FeSb3O6 (Cc) by r2SCAN+U+rVV10 => magnetization M 0.00 Bohr magnetons per atom
InPt2Y (Fm-3m) by DFT (r2SCAN) => magnetization M 0.00 Bohr magnetons per atom
CoMgO2 (P3m1) by r2SCAN+U => magnetization M 0.00 Bohr magnetons per atom
NiZn3 (Pm-3m) by DFT (r2SCAN) => magnetization M 0.00 Bohr magnetons per atom
ZrPrCl7 (Pc) by r2SCAN+rVV10 (remark: 4f moments left out) => magnetization M 0.00 Bohr magnetons per atom
Y2Ca3Sb4 (P212121) by DFT (r2SCAN) => magnetization M 0.00 Bohr magnetons per atom
Cd3Cs2Te4 (Ibam) by r2SCAN+rVV10 => magnetization M 0.00 Bohr magnetons per atom
Sc2Mg2O5 (P-3) by DFT (r2SCAN) => magnetization M 0.00 Bohr magnetons per atom
Na2CuO2 (Immm) by r2SCAN+U => magnetization M 0.00 Bohr magnetons per atom
SnAl2Te (I-42d) by r2SCAN+rVV10 => magnetization M 0.00 Bohr magnetons per atom
Ti2MoN4 (P63/m) by DFT (r2SCAN) => magnetization M 0.00 Bohr magnetons per atom
Sn2OS3 (P21/m) by r2SCAN+rVV10 => magnetization M 0.00 Bohr magnetons per atom
potassium trichlorocuprate(II) (Cmcm) by r2SCAN+U => magnetization M 0.00 Bohr magnetons per atom
CrInZn2S5 (P3m1) by r2SCAN+rVV10 => magnetization M 0.00 Bohr magnetons per atom
Ru2CuOI6 (C2/m) by r2SCAN+rVV10 (remark: the magnetic order is undecided) => magnetization M 0.07 Bohr magnetons per atom
Ga3Se4 (P2/c) by r2SCAN+rVV10 => magnetization M 0.00 Bohr magnetons per atom